{"compound": "superlattice of alternating (001) layers of rock-salt MgO and BeO", "system": "1/1 cation-layer stacking, stress-free", "method": "PBEsol", "remark": "not checked against measurements; the rock-salt cell is probably only metastable", "ΔE vs. 0.5 rocksalt MgO + 0.5 wurtzite BeO [meV per formula unit]": 471.0}